Calculated properties

Formula; Space group; Case; Functional; Remark; Defect formation enthalpy ΔH_f [eV]
tetragonal LaPd₆In; P4/mmm; neutral vacancy on the Pd sublattice (V_Pd) (next to 2 In, 2 La and 8 Pd), 32-atom cell, from the pure elements; r2SCAN+SOC; -; 1.15
triclinic Pt₄Pd₅Ge₄; P1̄; neutral vacancy on the Ge sublattice (V_Ge), 26-atom cell, from the pure elements; GGA-PBEsol; -; 2.13
tetragonal La₂Pt₃AgSn₄; P4̄m2; neutral vacancy on the Pt sublattice (V_Pt) (5-fold site), 30-atom cell, from the pure elements; PET-OMAD-S (machine-learned potential); -; 1.41
monoclinic Hf₂Zr₂S₅Se₃; Pm; neutral S-on-Se antisite defect (S_Se) (site 3 of 3), 24-atom cell, from the pure elements; rVV10; -; -0.64
tetragonal PdAg₈; I4/mmm; neutral vacancy on the Ag sublattice (V_Ag) (next to 10 Ag and 2 Pd), 27-atom cell, Pd-rich; r²SCAN; -; 0.98
W3MoS6Te2; P3m1; neutral Te vacancy (next to 3 W), 36-atom cell, from the pure elements; rVV10; -; 1.19
tetragonal Sr₂Pd₄Zn₃In; P4̄m2; neutral vacancy on the Zn sublattice (V_Zn) (5-fold site), 30-atom cell, from the pure elements; r²SCAN; -; 1.37
rhombohedral InAl₅N₄As₂; R3; neutral vacancy on the As sublattice (V_As) (next to 3 Al and 1 In), 48-atom cell, from the pure elements; r²SCAN; -; 2.32
orthorhombic Cs₂MnSe₂; Ibam; neutral F at an interstitial site (Fᵢ), 30-atom cell, from the pure elements; GGA-PBEsol; not the ground state; -2.96
InAl3P2Sb2; P3m1; neutral Sb-on-In antisite, 32-atom cell, from the pure elements; TM; -; 1.94
Y8As4PSe3; R-3m; neutral As vacancy (site 2 of 2), 32-atom cell, from the pure elements; r²SCAN; -; 4.37
In4AsSb3; I-42m; neutral In-on-As antisite, 32-atom cell, from the pure elements; r²SCAN; doubtful: the k-mesh, or the interpolation on it, may be too coarse; 1.41
monoclinic Cd₄Hg₂Se₅Te; Cm; neutral Te-on-Se antisite defect (Te_Se) (site 5 of 5), 36-atom cell, from the pure elements; r2SCAN-L; doubtful: it includes the strain energy of another functional's geometry; 0.41
orthorhombic BaHfS₃; Cmcm; neutral interstitial Hf (Hfᵢ), 30-atom cell, from the pure elements; HSE06; doubtful: it includes the strain energy of another functional's geometry; 0.20
orthorhombic Sn₄Sb₂TeSe; Fmm2; neutral vacancy on the Sn sublattice (V_Sn) (next to 2 Sb, 2 Se and 2 Te), 32-atom cell, from the pure elements; r²SCAN; -; 0.16
rhombohedral Ga₅Al₂Sb₇; R3m; neutral Al-on-Sb antisite defect (Al_Sb) (site 6 of 7), 42-atom cell, from the pure elements; GGA-PBEsol; doubtful: it relaxed to a cell whose proportions differ from the given one's by over 8%; 1.59
hexagonal YNiP; P6₃/mmc; neutral P-on-Ni antisite defect (P_Ni), 36-atom cell, from the pure elements; N12; doubtful: it includes the strain energy of another functional's geometry; 1.24
hexagonal BaHfAs₂; P6₃/mmc; neutral interstitial Hf (Hfᵢ), 32-atom cell, from the pure elements; GGA-PBEsol; -; 1.87
tetragonal Ti₂RuZn; P4/mmm; neutral vacancy on the Zn sublattice (V_Zn), 32-atom cell, from the pure elements; HSE06; doubtful: it includes the strain energy of another functional's geometry; 2.10
orthorhombic KAuO₂; Cmcm; neutral Li at an interstitial site (Liᵢ), 48-atom cell, from the pure elements; SevenNet-l3i5 (machine-learned potential); -; -1.47
monoclinic Ca₃Cu₃Zn₈; C2/m; neutral vacancy on the Zn sublattice (V_Zn) (5-fold site), 28-atom cell, from the pure elements; r²SCAN; -; 1.04
trigonal Ba₂Bi₂Se₅; P3̄m1; neutral Bi-on-Se antisite defect (Bi_Se) (next to 6 Ba), 36-atom cell, from the pure elements; rVV10; -; 3.64
hexagonal KCuSe; P6₃/mmc; neutral vacancy on the Se sublattice (V_Se), 24-atom cell, from the pure elements; GGA-PBEsol; -; 4.28
tetragonal Rb₂VCl₅Br; I4mm; neutral interstitial vanadium, 36-atom cell, from the pure elements; r²SCAN; doubtful: the run may have ended in a false, metastable or unconverged electronic or spin state; -3.55
MgTi2Sn; P4/mmm; neutral Mg vacancy, 32-atom cell, from the pure elements; GGA-PBEsol; -; 1.50
tetragonal ordered Sn₀.₁₂₅Ge₀.₈₇₅; P4̄m2; neutral Sn-on-Ge antisite defect (Sn_Ge) (site 1 of 4), 32-atom cell, Sn-rich; GGA-PBEsol; -; 0.17
orthorhombic Mg₂Ag₅Cu; Pbam; neutral interstitial Mg (Mgᵢ), 32-atom cell, from the pure elements; GGA-PBEsol; doubtful: a label or description may not fit the structure that was computed; 1.80
tetragonal Ag₂CuSnS₄; I4̄; neutral Sn-on-Ag antisite defect (Sn_Ag) (site 1 of 2), 32-atom cell, from the pure elements; GGA-PBEsol; -; -0.73
ZrMoS2Te2; P3m1; neutral S vacancy (next to 3 Zr), 24-atom cell, from the pure elements; LDA; doubtful: it includes the strain energy of another functional's geometry; 3.75
rhombohedral Sc₂BiTe; R3̄m; neutral vacancy on the Bi sublattice (V_Bi), 28-atom cell, from the pure elements; GGA-PBEsol; -; 2.76
triclinic Se₂S; P1; neutral vacancy on the Se sublattice (V_Se) (site 2 of 4), 36-atom cell, S-rich; rev-vdW-DF2; -; 0.51
tetragonal Pt₄AuCu; P4/mmm; neutral vacancy on the Cu sublattice (V_Cu), 24-atom cell, from the pure elements; HSE06; doubtful: it includes the strain energy of another functional's geometry; 1.82